Computed values

At the DFT-LDA level, tetragonal LaY2BiSe4 (P4/mmm, tetragonal) (remark: doubtful: the cell and its end members may not have kept one structure) shows a ΔH_mix relative to LaY3Se4 (Pm-3m) and LaBi3Se4 (Pm-3m) of 53.02 meV per atom.